DFT results

Calculations on Si2CGe [P3m1] with LDA yield a DOS near EF (about ±0.4 eV) of 0.174 states/eV per atom.
In the lab, Ge (Fd-3m) shows a surface energy of 1.06 J/m² ({111} implied). With PBE, we obtain for the (001) surface of simple cubic Ge [Pm-3m] (13.5 Å film) an E_surf of 0.43 J m⁻².
Calculations on N on the O site (6-fold site) in Sr2ZrTiO6 [I4/m, tetragonal] (1 of 24 replaced) with PBEsol yield a ΔE_sub of 5.46 eV.
Calculations on Mo6PtAl [Pm-3, cubic] with PBEsol yield a DOS near EF (about ±0.4 eV) of 0.656 states/eV per atom.
Calculations on Nb on the Re site in ReO3 [P6322, hexagonal] (biaxial ε∥ = +1.5% on (0001), 8.33% Nb) with PBE yield a DOS near EF (about ±0.4 eV) of 0.253 states/eV per atom.
With PBEsol, we obtain for the neutral Ga vacancy (site 4 of 5) in ordered GaP0.2As0.8 [Cm, monoclinic] (simulation box of 30 atoms) an average displacement of first-nearest-neighbor atoms away from the defect site of -0.275 Å and a max. displacement of host atoms of 0.303 Å.
With PBEsol, we obtain for a neutral Si-on-Sn antisite (site 1 of 2) in a sheet of ordered Sn0.75Si0.25S2 (simulation box of 24 atoms) a vertical height h between the lowest and highest atoms of 2.976 Å, an average displacement of first-nearest-neighbor atoms away from the defect site of -0.203 Å and a max. displacement of host atoms of 0.217 Å.
With HSE06, we obtain for ScInSiGeO7 [P1] a theoretical bandgap of 5.19 eV.
Calculations on Ca2OsH6 [Fm-3m] with MACE-MPA-0+D3(BJ) (machine-learned potential) yield a ΔEf of -0.71 eV per atom.
With PW91, we obtain for ordered Ba0.5Ca0.5F2 [R-3m, rhombohedral] a theoretical bandgap of 6.67 eV.
Calculations on a 2D slab of GaSe with HSE03 yield a theoretical bandgap of 2.48 eV.
With vdW-DF-cx, we obtain for the neutral La vacancy in LaSi2TaO8 [I-4m2, tetragonal] (simulation box of 48 atoms) a theoretical width of the largest electronic gap close to EF of 3.173 eV and a theoretical ε(lowest unoccupied) − ε(highest occupied) of 0.000 eV.
With LDA, we obtain for a 2D slab of NbSe2 [P63/mmc, hexagonal] (2 ML) a cleavage energy Ecl of 0.36 J m⁻².
Calculations on the (010) facet of ordered Hf0.5Ti0.5Ge [Amm2, orthorhombic] (5.7 Å thick film) with AM05 (remark: doubtful: it includes the strain energy of another functional's geometry) yield an E_surf of 1.82 J m⁻².
Calculations on ScInGe2O7 [C2] with PBE yield a θD from elastic constants of 458.0 K.
With PBE, we obtain for the (10-10) surface of ZrTi [P-3m1] (10.5 Å film) a theoretical bandgap of 0.00 eV.
Calculations on a 2D slab of ordered HfS0.5Se1.5 [Pm, monoclinic] (3 ML) with LDA (remark: doubtful) yield an electron affinity χ of 5.43 eV.
With r2SCAN, we obtain for the (11-20) facet of α-NiS [P63/mmc, hexagonal] (5.1 Å thick film) a workfunction of 5.22 eV.
With HSE06@PBE, we obtain for a sheet of ReAg2Cl6 [R-3] (2 layers) a maximum site-projected spin moment of 2.147 μB.
With PBE, we obtain for Sn on the Bi site (site 3 of 3) in Bi3AlO6 [R3, rhombohedral] (1 of 9 replaced) a ΔE_sub of 0.34 eV.
As measured, AlN (wurtzite, P63mc) has an electron affinity of 1.9 eV (298 K). Calculations on the (11-20) surface of wurtzite AlN [P63mc] (9.4 Å film) with HSE06@PBE yield an electron affinity χ of 2.54 eV.
With PBE+D3, we obtain for the neutral Bi vacancy in a sheet of BiInBr6 (with +2.4% equibiaxial in-plane strain applied to a 32-atom cell) an electron affinity χ of 6.29 eV.
With PET-OMat-S+D3(BJ) (machine-learned potential), we obtain for the neutral Al vacancy (site 1 of 3) in ordered In0.5Al1.5O3 [R3, rhombohedral] (pure-element reservoirs, 40-atom supercell) a formation energy of 11.63 eV.
Calculations on a 2D slab of BAs [P63/mmc, hexagonal] (1-layer slab) with rev-vdW-DF2 yield an avg. NN distance rNN of 1.958 Å, a vertical height h between the lowest and highest atoms of 0.000 Å and a lattice constant a of 3.391 Å.